Relaxed structures from a DFT study of these cases:
- C on O's site with added H near the interface of amorphous SiO2 on amorphous InGaZnO4
- C on O's site near the interface of amorphous SiO2 on amorphous InGaZnO4

They can include metastable forms and reference structures, such as a clean host or a free molecule. Learned potentials proposed many of the starting structures, and made any amorphous part.

A periodic cell (CGa20In20O149Si35Zn20, charge +4), relaxed in r2SCAN:
245
Lattice="11 0 0 0 11 0 0 0 26.3236" pbc="T T T"
O 9.913 0.537 0.117
O 7.727 9.965 0.052
O 7.014 4.563 0.192
Zn 0.84 5.762 0.189
O 6.733 1.886 0.443
O 1.56 7.606 0.371
Zn 8.903 2.062 0.461
O 4.716 3.856 0.496
Ga 6.252 0.134 0.605
O 2.442 2.348 0.571
O 2.115 10.38 0.631
In 5.43 5.856 0.967
O 6.652 7.519 0.972
O 9.973 9.108 1.203
O 1.228 4.605 1.638
Ga 0.982 9.071 1.556
Zn 3.102 3.879 1.776
O 9.735 6.287 1.962
In 7.889 8.787 1.96
In 1.99 1.051 2.089
O 9.211 3.071 2.072
O 6.377 10.426 2.279
Ga 10.869 3.707 2.491
O 4.275 5.457 2.671
O 0.66 10.589 2.894
O 1.892 8.343 3.039
C 10.031 6.304 3.146
O 6.011 2.915 3.188
Zn 4.949 9.584 3.247
O 3.438 10.838 3.222
Zn 7.87 2.498 3.32
O 3.216 2.561 3.315
O 0.666 2.313 3.408
Zn 3.276 7.014 3.554
O 10.409 5.149 3.757
Ga 5.488 4.577 3.853
In 4.876 1.361 3.996
O 7.937 8.634 3.975
O 6.99 5.611 4.117
Ga 1.996 9.922 4.136
O 8.396 0.856 4.21
O 4.853 8.007 4.277
In 10.526 0.738 4.432
In 9.874 7.945 4.672
Zn 7.402 10.308 4.775
Ga 2.224 2.385 4.916
Zn 6.628 7.363 4.94
O 5.539 10.673 5.046
O 2.399 6.271 5.082
Zn 0.705 5.315 5.208
O 1.617 0.654 5.321
O 10.562 9.759 5.384
O 4.756 4.659 5.538
O 7.054 3.121 5.725
O 9.964 2.287 5.756
O 2.531 9.181 5.757
O 4.106 2.026 5.866
In 7.973 5.004 5.899
O 1.723 3.812 5.987
O 8.559 7 6.072
Zn 4.633 9.065 6.052
O 0.16 6.984 6.2
Ga 3.174 5.06 6.387
In 8.124 1.506 6.482
Ga 1.862 7.654 6.569
Ga 5.471 3.428 6.812
O 7.964 10.389 6.771
O 6.097 7.87 6.912
Ga 4.404 0.843 7.296
Zn 10.623 2.995 7.325
Zn 9.921 9.895 7.25
In 1.695 10.681 7.283
O 9.422 4.859 7.457
O 2.908 6.478 7.544
Ga 9.906 6.75 7.615
O 6.007 1.685 7.732
O 6.591 4.887 7.722
O 4.247 10.085 7.672
Ga 7.417 8.868 7.764
O 3.933 3.958 7.939
O 10.834 0.369 8.051
O 2.767 1.251 8.171
O 1.453 8.803 8.243
O 8.766 2.394 8.309
O 9.173 8.371 8.29
Zn 5.659 6.606 8.448
Ga 2.51 2.979 8.683
O 0.727 3.432 8.812
Ga 7.942 4.012 8.756
O 0.232 6.359 8.928
Zn 9.692 1.089 9.523
In 2.26 6.946 9.486
O 6.804 9.155 9.473
Ga 6.432 1.38 9.566
O 4.338 7.571 9.555
Ga 10.794 4.788 9.709
In 4.673 9.555 9.781
O 6.628 3.21 9.953
Zn 4.896 4.149 10.037
O 4.945 0.551 10.145
O 8.964 4.786 10.098
Zn 0.935 9.513 10.108
O 7.888 0.657 10.414
O 3.266 2.95 10.391
O 6.263 6.003 10.474
O 3.468 5.519 10.649
In 8.389 9.454 10.827
O 10.366 10.469 10.751
O 2.754 10.053 10.854
In 3.187 1.037 11.215
O 1.389 7.906 11.177
Ga 7.925 5.805 11.309
O 9.821 2.285 11.38
O 0.582 4.907 11.372
Ga 4.775 6.691 11.398
Zn 2.399 4.199 11.617
O 8.932 7.311 11.621
In 7.799 2.53 11.872
Ga 10.744 0.798 12.109
O 1.358 1.642 12.106
O 4.799 8.462 12.065
O 5.791 2.311 12.326
In 0.248 6.795 12.493
Zn 10.592 3.739 12.577
O 7.625 4.531 12.601
O 7.61 9.492 12.75
In 2.755 8.881 12.822
O 4.64 5.672 13.111
O 3.654 1.057 13.262
O 2.516 4.151 13.54
O 2.262 6.823 13.458
Zn 8.542 7.911 13.533
Ga 5.804 9.158 13.547
O 9.932 10.893 13.494
Si 5.2 1.468 13.61
O 10.188 5.406 13.62
O 6.003 0.062 13.758
O 10.438 8.278 13.759
O 1.37 10.091 13.763
Zn 7.952 0.082 13.977
O 8.284 2.024 14.005
In 6.061 4.215 13.995
Si 3.206 5.594 13.971
O 10.879 2.592 14.091
In 2.003 2.109 14.157
Si 10.88 9.759 14.247
O 6.756 7.757 14.411
O 4.129 9.153 14.539
O 5.229 2.531 14.8
Si 9.516 2.498 14.989
Si 9.803 5.407 15.207
O 3.543 5.624 15.536
O 8.731 6.613 15.466
O 9.144 3.97 15.552
O 6.417 5.329 15.601
Si 7.09 6.749 15.677
O 10.429 9.921 15.798
O 2.096 2.058 16.123
O 0.151 5.64 16.051
Si 4.094 9.669 16.106
O 9.82 1.481 16.195
O 5.419 10.575 16.277
O 7.943 10.766 16.352
O 2.786 10.528 16.473
Si 9.552 10.96 16.675
O 4.47 3.707 17.117
Si 3.69 5.098 17.073
O 6.716 7.465 17.065
O 4.264 8.452 17.137
Si 6.571 0.164 17.214
Si 2.507 0.967 17.215
O 6.371 1.756 17.394
O 2.173 4.947 17.641
Si 0.667 5.531 17.578
Si 5.327 7.51 17.913
Si 5.025 2.479 17.982
O 4.555 6.1 18.009
O 3.847 1.368 18.053
O 0.662 7.031 18.195
O 9.886 10.766 18.222
O 1.308 0.804 18.284
O 10.633 4.598 18.411
O 6.602 10.485 18.676
Si 10.914 0.71 19.067
O 10.126 2.115 19.212
O 5.806 8.08 19.365
O 5.428 3.019 19.466
O 2.681 8.202 19.515
Si 1.261 7.425 19.632
Si 10.38 3.628 19.671
Si 5.975 9.624 19.884
O 4.458 10.021 20.314
O 3.154 3.894 20.445
O 0.256 8.412 20.433
O 0.186 0.071 20.515
O 1.517 6.066 20.47
O 0.662 3.591 20.64
O 9.14 4.172 20.602
Si 4.739 3.804 20.678
O 5.226 5.348 20.83
Si 3.391 8.91 20.792
Si 1.833 4.596 21.024
O 6.857 9.868 21.217
Si 0.655 9.742 21.281
O 2.24 9.687 21.62
O 4.042 7.708 21.695
Si 5.003 6.451 21.979
O 5.031 3.04 22.083
Si 8.861 3.969 22.167
O 6.489 6.998 22.277
O 7.64 2.97 22.436
O 1.956 4.764 22.639
O 8.948 7.982 22.743
O 10.912 9.741 22.704
Si 6.83 10.386 22.758
O 10.214 3.508 22.938
O 6.171 0.851 22.981
Si 6.215 2.453 22.997
O 8.477 5.371 22.985
Si 7.84 6.887 23.085
O 8.399 10.53 23.202
O 4.402 5.667 23.316
Si 9.517 9.381 23.357
O 6.07 9.338 23.709
Si 3.002 5.013 23.817
O 6.005 3.024 24.524
Si 10.529 3.489 24.513
O 3.101 3.605 24.638
O 7.531 6.921 24.712
O 2.353 6.173 24.827
O 2.883 0.832 24.859
O 0.756 2.528 24.868
O 2.902 9.027 24.879
O 9.828 9.201 24.947
O 9.091 3.149 25.219
O 10.664 5.053 25.157
Si 2.317 2.32 25.276
In 8.562 5.236 25.377
In 6.081 8.423 25.46
Si 2.791 7.565 25.593
Si 3.159 10.444 25.674
Si 6.052 3.259 26.115
O 4.317 7.264 26.117
Si 9.436 10.053 26.249
O 4.755 10.369 26.158

A periodic cell (CGa20In20O149Si35Zn20, charge +4), relaxed in r2SCAN:
245
Lattice="11 0 0 0 11 0 0 0 26.3236" pbc="T T T"
O 7.463 9.919 0.025
O 6.869 4.609 0.113
O 9.619 0.5 0.326
O 6.786 1.859 0.367
O 1.605 7.623 0.412
O 4.666 3.603 0.462
Zn 8.848 2.19 0.58
In 5.023 5.681 0.646
Ga 6.226 0.173 0.747
O 2.153 2.731 0.832
Zn 0.26 5.863 0.77
O 2.252 10.598 0.753
O 9.316 6.256 1.073
O 9.791 9.078 1.175
O 6.163 7.427 1.292
Ga 1.901 8.982 1.657
C 10.185 8.332 1.967
In 2.085 1.161 2.244
O 8.95 3.189 2.217
Zn 2.678 4.066 2.212
O 0.802 4.843 2.418
In 7.775 6.591 2.377
O 6.174 10.512 2.454
O 4.227 5.266 2.596
Zn 5.223 8.77 2.559
O 3.281 8.371 2.709
Ga 10.605 3.408 2.922
O 1.005 9.854 3.039
O 0.291 1.715 3.097
O 5.941 2.517 3.057
O 3.561 0.02 3.254
O 8.473 8.332 3.382
Zn 7.862 2.212 3.463
O 2.899 2.707 3.595
Ga 5.439 4.184 3.602
O 7 5.259 3.773
Zn 3.787 6.819 3.818
Zn 7.562 9.989 3.834
In 5.234 0.87 4.081
O 8.657 0.543 4.187
Ga 2.475 9.862 4.178
O 5.362 7.857 4.373
Zn 0.793 5.346 4.511
In 10.725 0.432 4.668
O 10.332 4.092 4.652
O 2.534 5.97 5.01
In 9.785 8.013 4.979
Ga 2.682 2.099 5.313
O 6.304 10.527 5.271
O 1.849 0.413 5.37
O 7.327 2.698 5.398
O 4.883 4.416 5.357
Zn 6.631 6.883 5.384
In 8.355 4.53 5.52
O 2.915 8.84 5.601
O 10.811 9.58 5.648
O 8.49 6.601 5.653
O 4.418 1.729 5.887
O 0.235 6.724 5.923
Zn 5.098 9.141 6.057
In 8.047 0.946 6.422
O 10.186 1.51 6.405
O 1.955 3.478 6.401
Ga 3.397 4.842 6.413
Ga 2.051 7.355 6.389
Ga 5.718 3.196 6.624
Zn 10.933 3.262 6.654
O 6.248 7.786 7.147
O 6.881 4.546 7.264
O 9.581 4.543 7.287
O 8.433 10.123 7.29
In 2.131 10.284 7.275
O 3.361 6.382 7.44
O 6.236 1.556 7.622
Ga 10.214 6.293 7.556
Zn 10.308 9.462 7.609
O 4.281 10.012 7.647
Ga 4.553 0.824 7.8
O 4.149 3.75 7.863
O 1.469 8.339 7.87
O 2.764 1.197 8.047
Ga 7.638 8.65 8.048
O 9.329 7.798 8.105
Ga 2.399 2.935 8.446
Zn 5.204 6.797 8.447
O 8.546 2.057 8.512
O 0.463 10.724 8.477
Zn 10.34 1.294 8.622
Ga 8.024 3.901 8.587
O 0.573 5.764 8.695
O 0.515 2.995 8.809
In 2.159 6.979 9.425
Ga 6.817 1.473 9.472
O 4.109 7.822 9.677
O 6.952 9.209 9.666
O 4.991 0.743 9.757
O 6.63 3.329 9.844
Zn 4.839 4.134 9.848
Ga 10.745 4.432 9.785
O 8.933 5.008 9.799
In 4.84 9.674 10.049
O 3.111 3.058 10.2
O 6.144 6.174 10.273
Zn 0.891 9.882 10.252
O 3.453 5.575 10.528
O 10.229 10.782 10.726
O 2.805 10.229 10.909
O 7.589 0.81 10.981
O 1.212 8.108 10.965
In 3.127 1.237 11.139
Ga 7.847 5.964 11.068
In 8.382 9.823 11.1
O 0.509 5.068 11.34
O 9.73 2.8 11.369
Ga 4.695 6.785 11.351
Zn 2.33 4.306 11.52
O 8.856 7.427 11.597
Ga 10.541 1.202 11.921
In 7.669 2.773 11.871
O 1.258 1.857 12.014
O 4.811 8.617 12.064
O 5.596 2.626 12.299
In 0.068 7.035 12.318
O 7.501 4.804 12.473
Zn 10.506 4.053 12.698
In 2.7 9.064 12.839
O 7.588 9.608 12.989
O 4.519 5.851 13.057
O 3.54 1.244 13.187
O 2.155 7.006 13.315
O 9.852 0.213 13.361
O 2.403 4.313 13.455
O 5.884 0.269 13.639
Si 5.075 1.679 13.556
Zn 8.449 7.926 13.564
O 10.332 8.559 13.582
Ga 5.748 9.319 13.603
O 10.146 5.704 13.662
O 1.296 10.315 13.688
In 5.936 4.389 13.909
Si 3.065 5.763 13.888
Zn 7.842 0.329 13.976
O 8.165 2.265 14.008
In 1.863 2.236 14.09
O 10.784 2.81 14.123
Si 10.767 10.037 14.087
O 6.553 7.797 14.375
O 4.036 9.318 14.53
O 5.131 2.693 14.781
Si 9.406 2.711 14.995
Si 9.711 5.633 15.231
O 8.604 6.825 15.443
O 9.05 4.194 15.538
O 3.381 5.788 15.466
O 6.355 5.398 15.576
O 10.316 10.162 15.648
Si 6.941 6.856 15.653
O 1.994 2.204 16.064
O 0.011 5.849 16.137
Si 3.988 9.83 16.102
O 9.676 1.689 16.205
O 5.347 10.691 16.236
O 7.853 10.911 16.336
O 2.69 10.699 16.462
Si 9.465 0.137 16.614
O 4.373 3.861 17.029
Si 3.551 5.227 16.998
O 6.56 7.573 17.037
O 4.125 8.614 17.135
Si 6.48 0.295 17.195
Si 2.41 1.148 17.188
O 6.283 1.889 17.336
O 2.054 5.017 17.597
Si 0.555 5.615 17.637
Si 4.95 2.649 17.902
Si 5.175 7.637 17.885
O 3.762 1.549 18.008
O 4.385 6.239 17.95
O 9.85 10.871 18.14
O 1.226 1.004 18.282
O 0.587 7.082 18.32
O 10.541 4.645 18.458
O 6.481 10.617 18.663
Si 10.836 0.792 19.055
O 9.996 2.162 19.289
O 5.674 8.193 19.333
O 5.411 3.219 19.357
O 2.616 8.269 19.603
Si 10.305 3.676 19.729
Si 1.227 7.442 19.743
Si 5.876 9.725 19.865
O 4.375 10.137 20.346
O 3.134 3.871 20.432
O 0.114 0.055 20.46
O 1.542 6.066 20.532
O 0.636 3.58 20.622
Si 4.727 3.926 20.617
O 0.214 8.389 20.583
O 9.15 4.268 20.738
O 5.083 5.505 20.778
Si 3.33 9.018 20.856
Si 1.817 4.561 21.025
O 6.789 9.879 21.194
Si 0.582 9.787 21.324
O 2.165 9.783 21.685
O 4.024 7.849 21.77
O 5.148 3.168 21.986
Si 4.932 6.539 21.999
Si 8.887 4.027 22.307
O 6.443 6.987 22.34
O 7.731 2.938 22.523
O 1.925 4.65 22.641
O 10.802 9.828 22.738
Si 6.714 10.401 22.735
O 8.879 7.979 22.825
O 6.089 0.887 22.869
Si 6.237 2.483 22.939
O 10.254 3.633 23.081
O 8.422 5.393 23.154
Si 7.759 6.893 23.204
O 8.276 10.538 23.234
O 4.316 5.716 23.297
Si 9.413 9.408 23.366
O 5.936 9.387 23.705
Si 2.846 5.232 23.795
O 2.16 6.596 24.414
O 5.956 2.993 24.467
Si 10.594 3.611 24.657
O 7.43 6.998 24.826
O 0.778 2.559 24.948
O 2.917 4.043 24.926
O 2.784 9.293 24.962
O 9.684 9.271 24.994
O 3.041 1.194 25.177
O 10.843 5.113 25.328
O 9.156 3.283 25.382
Si 2.658 7.724 25.43
Si 2.296 2.645 25.524
In 6.005 8.473 25.49
In 8.629 5.379 25.604
Si 3.223 10.675 25.746
O 4.193 7.303 25.892
Si 6.044 3.202 26.053
Si 9.048 10.156 26.145
O 4.78 10.393 26.218

A periodic cell (CGa20In20O149Si35Zn20), relaxed in r2SCAN:
245
Lattice="11 0 0 0 11 0 0 0 26.3236" pbc="T T T"
Si 9.233 10.149 0.045
O 4.684 10.332 0.022
O 6.867 4.615 0.081
O 7.539 10.02 0.098
O 9.685 0.629 0.311
O 6.665 1.934 0.4
O 1.597 7.501 0.381
O 4.613 3.814 0.535
Zn 8.769 2.197 0.618
Ga 6.207 0.194 0.707
O 2.268 2.427 0.74
Zn 0.487 5.88 0.733
O 2.033 10.365 0.756
In 5.315 5.848 0.917
O 6.475 7.584 1.149
O 9.561 6.202 1.224
O 9.861 9.154 1.174
Ga 1.029 8.811 1.748
In 8.425 7.784 1.853
Zn 3.011 3.849 1.99
O 1.078 4.608 2.147
In 1.91 0.982 2.211
O 9.01 3.282 2.186
O 6.067 10.793 2.473
O 4.291 5.41 2.691
O 2.753 8.449 2.838
Zn 4.691 9.353 2.756
Ga 10.677 3.571 2.864
C 0.218 7.426 2.984
O 0.785 10.274 3.111
O 5.981 2.852 3.163
O 0.409 1.966 3.292
O 3.535 10.909 3.307
O 3.119 2.515 3.469
Zn 7.844 2.517 3.497
O 8.071 8.565 3.721
Ga 5.558 4.524 3.796
Zn 3.654 6.982 3.796
O 7.015 5.635 3.936
Zn 0.849 5.823 3.905
Zn 7.414 10.332 3.89
In 5.028 1.212 4.016
O 8.553 0.862 4.236
Ga 2.263 9.836 4.157
O 5.131 8.195 4.304
O 10.396 4.468 4.52
In 10.638 0.577 4.653
In 9.987 8.096 4.693
Zn 6.839 7.394 4.936
O 2.438 6.067 4.961
Ga 2.557 2.189 5.207
O 6.151 10.892 5.284
O 1.753 0.531 5.4
In 8.432 4.939 5.373
O 4.778 4.558 5.463
O 7.31 3.154 5.576
O 2.64 8.982 5.707
O 10.495 9.793 5.706
O 4.255 1.865 5.93
O 8.625 6.952 5.856
Zn 5.051 9.31 5.991
O 0.208 6.99 6.137
O 10.127 1.828 6.32
O 1.874 3.533 6.316
Ga 3.18 4.952 6.327
In 7.945 1.241 6.372
Zn 10.874 3.627 6.368
Ga 1.901 7.505 6.544
Ga 5.665 3.508 6.748
O 6.233 7.93 6.96
O 9.456 4.762 7.298
In 2.023 10.467 7.266
O 3.046 6.38 7.462
Ga 10.012 6.621 7.515
O 8.165 10.508 7.5
O 6.151 1.828 7.611
Zn 10.04 9.799 7.587
O 4.256 10.134 7.579
Ga 4.522 0.958 7.677
O 6.607 4.911 7.67
O 4.018 3.886 7.911
Ga 7.529 8.826 7.907
O 2.755 1.246 8.222
O 1.597 8.603 8.193
O 9.223 8.115 8.304
Zn 10.37 1.627 8.355
Zn 5.675 6.598 8.384
O 0.318 10.958 8.436
O 8.507 2.215 8.458
Ga 2.397 3.019 8.454
Ga 7.98 4.025 8.604
O 0.558 3.228 8.758
O 0.372 6.14 8.791
Ga 6.847 1.453 9.408
In 2.295 6.945 9.417
O 4.362 7.618 9.503
O 6.847 9.07 9.617
O 5.054 0.701 9.682
Ga 10.784 4.658 9.671
In 4.77 9.599 9.757
O 6.638 3.286 9.924
Zn 4.852 4.091 9.851
O 8.95 4.897 9.936
Zn 0.925 9.629 9.969
O 3.136 3.03 10.249
O 6.281 6.085 10.432
O 3.489 5.546 10.59
O 2.849 10.111 10.736
O 10.323 10.33 10.839
O 7.687 0.686 10.862
In 8.38 9.612 10.899
In 3.146 1.117 10.963
O 1.389 7.999 11.091
Ga 7.93 5.84 11.221
O 0.545 4.962 11.332
Ga 4.782 6.722 11.326
O 9.772 2.522 11.41
Zn 2.372 4.256 11.539
O 8.968 7.295 11.659
Ga 10.578 0.898 11.807
In 7.739 2.662 11.806
O 1.275 1.601 11.952
O 4.763 8.496 12.04
O 5.708 2.508 12.344
In 0.143 6.899 12.345
Zn 10.573 3.831 12.615
O 7.612 4.641 12.59
In 2.695 8.931 12.722
O 7.58 9.464 12.821
O 3.603 1.104 13.046
O 4.574 5.719 13.083
O 9.926 0.058 13.386
O 2.189 6.864 13.387
Si 5.107 1.531 13.527
O 2.459 4.166 13.469
Zn 8.514 7.888 13.549
Ga 5.758 9.193 13.522
O 5.93 0.127 13.636
O 10.233 5.496 13.64
Zn 7.91 0.207 13.676
O 10.41 8.392 13.678
O 1.369 10.17 13.75
In 5.96 4.214 13.898
Si 3.118 5.625 13.898
In 1.899 2.021 13.978
O 8.213 2.096 13.998
O 10.855 2.679 14.143
Si 10.832 9.89 14.124
O 6.641 7.749 14.395
O 4.074 9.209 14.505
O 5.099 2.523 14.777
Si 9.458 2.541 14.967
Si 9.754 5.447 15.183
O 8.653 6.645 15.404
O 9.079 4.021 15.525
O 6.355 5.295 15.539
O 3.419 5.662 15.488
Si 6.999 6.728 15.62
O 10.355 10.025 15.683
O 2.12 2.031 15.956
O 0.035 5.674 16.126
Si 4.05 9.695 16.069
O 9.707 1.542 16.21
O 5.374 10.604 16.248
O 2.741 10.526 16.497
O 7.889 10.751 16.475
Si 9.494 10.997 16.64
Si 3.592 5.127 17.012
O 6.653 7.409 17.041
Si 2.475 1.016 17.126
O 4.396 3.75 17.051
O 4.222 8.473 17.1
Si 6.499 0.191 17.224
O 6.318 1.793 17.365
O 2.095 4.955 17.631
Si 0.57 5.491 17.626
Si 4.973 2.536 17.917
Si 5.262 7.508 17.872
O 3.794 1.428 17.999
O 4.455 6.119 17.969
O 1.264 0.955 18.196
O 9.938 10.737 18.163
O 0.527 6.97 18.294
O 10.596 4.501 18.467
O 6.416 10.551 18.71
Si 10.925 0.693 19.028
O 10.053 2.035 19.29
O 5.737 8.085 19.323
O 5.389 3.105 19.387
O 2.572 8.055 19.615
Si 10.366 3.541 19.748
Si 1.117 7.347 19.735
Si 5.832 9.619 19.884
O 4.298 9.941 20.315
O 0.307 0.008 20.431
O 3.18 4.083 20.39
O 0.137 8.374 20.509
O 0.718 3.44 20.622
Si 4.757 3.882 20.636
O 1.285 5.991 20.591
O 9.184 4.112 20.718
O 5.358 5.38 20.855
Si 3.311 8.788 20.864
Si 1.794 4.537 21.054
O 6.69 9.828 21.231
Si 0.599 9.707 21.323
O 4.051 7.63 21.742
O 2.162 9.534 21.724
O 4.999 3.036 21.993
Si 5.036 6.392 22.077
Si 8.86 3.997 22.299
O 7.586 3.04 22.529
O 6.454 6.98 22.539
O 1.932 4.602 22.654
O 10.803 9.842 22.701
O 8.875 8.06 22.846
Si 6.724 10.408 22.759
O 6.068 0.881 22.902
Si 6.137 2.481 22.992
O 8.54 5.44 22.997
O 10.19 3.498 23.076
O 8.307 10.627 23.079
O 4.378 5.498 23.288
Si 7.867 6.885 23.273
Si 9.41 9.499 23.391
Si 2.924 5.008 23.841
O 6.027 9.408 23.795
O 5.811 2.99 24.505
O 2.336 6.34 24.569
Si 10.531 3.532 24.664
O 2.958 3.678 24.787
O 0.682 2.436 24.944
O 7.633 6.954 24.898
O 2.83 9.091 24.961
O 9.669 9.448 24.975
O 2.886 0.894 25.066
O 10.852 5.02 25.308
Si 2.226 2.363 25.441
O 9.078 3.276 25.379
Si 2.749 7.56 25.545
In 6.112 8.489 25.572
In 8.728 5.353 25.845
Si 3.095 10.456 25.831
O 4.302 7.25 26.014
Si 5.94 3.28 26.091

A periodic cell (CGa20In20O149Si35Zn20, charge -1, net moment 1 μB), relaxed in r2SCAN:
245
Lattice="11 0 0 0 11 0 0 0 26.3236" pbc="T T T"
O 9.586 0.696 0.014
O 6.846 4.653 0.048
O 4.628 10.373 0.027
O 6.606 2.012 0.432
O 1.67 7.444 0.437
O 4.577 3.908 0.536
Zn 8.764 2.242 0.579
Ga 6.134 0.268 0.671
O 2.264 2.427 0.726
Zn 0.429 5.882 0.676
O 2.018 10.351 0.789
In 5.388 5.926 0.967
O 9.517 6.171 1.022
O 6.587 7.627 1.158
O 9.505 9.406 1.288
Ga 1.211 8.726 1.88
Zn 3.025 3.891 1.961
In 8.595 7.718 1.974
O 1.105 4.655 2.128
In 1.956 0.994 2.224
O 9.074 3.269 2.168
O 6.111 10.835 2.445
O 4.345 5.459 2.722
O 2.924 8.507 2.819
Zn 4.784 9.377 2.755
Ga 10.727 3.607 2.869
C 0.07 7.519 2.964
O 6.038 2.896 3.176
O 0.874 10.313 3.167
O 0.48 2.013 3.328
O 3.603 10.965 3.336
Zn 7.899 2.54 3.479
O 3.176 2.57 3.463
Ga 5.594 4.558 3.813
Zn 0.873 5.957 3.814
Zn 3.701 7.014 3.834
O 8.038 8.557 3.81
Zn 7.491 10.355 3.82
In 5.096 1.251 4.022
O 7.059 5.658 3.97
O 8.607 0.889 4.22
Ga 2.357 9.873 4.178
O 5.16 8.233 4.355
O 10.412 4.499 4.519
In 10.694 0.588 4.649
In 9.994 8.129 4.73
O 2.446 6.104 4.967
Zn 6.863 7.41 4.978
Ga 2.601 2.219 5.189
O 6.24 10.937 5.276
O 1.804 0.568 5.435
In 8.471 4.95 5.394
O 4.81 4.59 5.482
O 7.339 3.167 5.603
O 2.652 9.004 5.727
O 10.458 9.845 5.751
O 4.298 1.897 5.94
O 8.656 6.948 5.947
Zn 5.127 9.361 5.993
O 0.218 7.041 6.181
In 7.967 1.227 6.346
O 10.155 1.847 6.316
O 1.911 3.543 6.33
Zn 10.907 3.648 6.318
Ga 3.196 4.975 6.313
Ga 1.923 7.513 6.534
Ga 5.694 3.514 6.752
O 6.256 7.947 6.991
O 9.498 4.754 7.332
In 2.048 10.487 7.277
O 3.053 6.384 7.471
Ga 10.007 6.65 7.527
O 6.187 1.836 7.622
Zn 10.038 9.849 7.627
O 4.296 10.155 7.571
O 8.142 10.554 7.598
Ga 4.558 0.979 7.688
O 6.63 4.912 7.699
O 4.054 3.901 7.93
Ga 7.55 8.835 7.938
O 1.643 8.628 8.22
O 2.797 1.256 8.262
Zn 10.417 1.664 8.331
Zn 5.687 6.594 8.382
O 9.247 8.155 8.36
O 8.548 2.212 8.472
Ga 2.437 3.038 8.458
O 0.35 10.988 8.456
Ga 8.015 4.015 8.604
O 0.606 3.241 8.79
O 0.367 6.178 8.825
Ga 6.914 1.418 9.395
In 2.305 6.949 9.418
O 4.381 7.611 9.509
O 5.101 0.688 9.692
Ga 10.797 4.672 9.663
O 6.852 9.027 9.65
In 4.786 9.595 9.741
O 6.675 3.257 9.934
Zn 4.897 4.09 9.853
O 8.963 4.887 9.957
Zn 0.95 9.621 9.958
O 3.181 3.037 10.267
O 6.269 6.036 10.454
O 3.475 5.556 10.604
O 2.874 10.104 10.741
O 10.344 10.295 10.843
O 7.722 0.659 10.885
In 3.165 1.113 10.941
In 8.407 9.566 10.897
O 1.402 7.999 11.11
Ga 7.929 5.821 11.23
O 0.551 4.954 11.339
Ga 4.777 6.714 11.329
O 9.78 2.509 11.417
Zn 2.38 4.248 11.541
O 8.966 7.278 11.669
Ga 10.582 0.88 11.782
In 7.746 2.659 11.796
O 1.282 1.579 11.94
O 4.763 8.473 12.054
In 0.15 6.884 12.344
O 5.718 2.499 12.357
Zn 10.586 3.814 12.613
O 7.618 4.631 12.609
In 2.695 8.923 12.717
O 7.579 9.436 12.818
O 3.605 1.091 13.04
O 4.567 5.697 13.097
O 9.931 0.047 13.373
O 2.183 6.848 13.402
Si 5.106 1.515 13.528
O 2.451 4.145 13.477
Ga 5.758 9.177 13.523
O 5.929 0.11 13.628
Zn 7.91 0.202 13.601
O 10.234 5.481 13.642
Zn 8.514 7.871 13.56
O 10.411 8.379 13.678
O 1.37 10.161 13.76
In 5.954 4.195 13.898
Si 3.11 5.604 13.905
In 1.894 1.988 13.97
O 8.209 2.078 13.992
O 10.854 2.663 14.148
Si 10.828 9.88 14.118
O 6.636 7.743 14.418
O 4.065 9.192 14.501
O 5.087 2.503 14.783
Si 9.452 2.52 14.961
Si 9.747 5.424 15.18
O 8.646 6.623 15.406
O 9.071 4 15.522
O 6.346 5.276 15.544
O 3.403 5.642 15.498
Si 6.993 6.707 15.629
O 10.337 10.011 15.675
O 2.077 1.975 15.957
O 0.022 5.652 16.131
Si 4.04 9.671 16.064
O 9.69 1.524 16.21
O 5.352 10.596 16.234
O 2.72 10.479 16.507
O 7.871 10.728 16.483
Si 9.475 10.979 16.635
Si 3.573 5.113 17.022
Si 2.448 0.97 17.13
O 4.365 3.729 17.064
O 6.657 7.373 17.062
O 4.231 8.447 17.09
Si 6.479 0.175 17.213
O 6.299 1.777 17.352
O 2.075 4.953 17.645
Si 0.545 5.474 17.636
Si 4.948 2.504 17.911
Si 5.259 7.486 17.88
O 3.776 1.391 17.983
O 4.442 6.102 17.974
O 1.258 0.902 18.226
O 9.921 10.709 18.156
O 0.477 6.954 18.302
O 10.574 4.474 18.467
O 6.375 10.536 18.696
Si 10.901 0.654 19.039
O 10.041 2.006 19.282
O 5.717 8.075 19.329
O 5.36 3.045 19.39
O 2.521 8.077 19.591
Si 10.326 3.515 19.748
Si 1.088 7.33 19.736
Si 5.803 9.614 19.885
O 4.266 9.927 20.314
O 3.121 3.959 20.382
O 0.241 10.961 20.45
O 0.105 8.326 20.548
O 0.657 3.435 20.65
Si 4.704 3.814 20.632
O 1.313 5.961 20.554
O 9.119 4.075 20.69
O 5.254 5.332 20.801
Si 3.269 8.781 20.855
Si 1.771 4.503 21.055
O 6.669 9.862 21.214
Si 0.553 9.67 21.357
O 3.99 7.596 21.708
O 2.127 9.523 21.726
O 4.97 2.993 21.997
Si 4.991 6.365 22.02
Si 8.817 3.967 22.28
O 6.442 6.958 22.351
O 7.547 3.01 22.527
O 1.932 4.618 22.647
O 10.773 9.802 22.746
O 8.85 8.029 22.788
Si 6.687 10.38 22.77
O 6.041 0.857 22.957
Si 6.103 2.459 23.017
O 10.162 3.479 23.03
O 8.491 5.419 22.964
O 8.272 10.579 23.095
Si 7.801 6.878 23.179
O 4.384 5.484 23.264
Si 9.366 9.444 23.418
O 5.964 9.327 23.728
Si 2.932 4.996 23.843
O 5.768 3.007 24.511
Si 10.517 3.545 24.621
O 2.378 6.329 24.586
O 2.955 3.646 24.758
O 7.507 6.945 24.783
O 0.657 2.443 24.922
O 2.803 9.073 24.982
O 9.562 9.328 25.01
O 2.817 0.869 25.051
O 10.871 5.033 25.204
O 9.052 3.32 25.324
Si 2.194 2.351 25.428
Si 2.785 7.544 25.575
In 6.13 8.515 25.577
In 8.675 5.391 25.685
Si 3.049 10.447 25.844
O 4.346 7.276 26.026
Si 5.894 3.341 26.095
O 7.384 10.182 26.185
Si 9.068 10.209 26.305
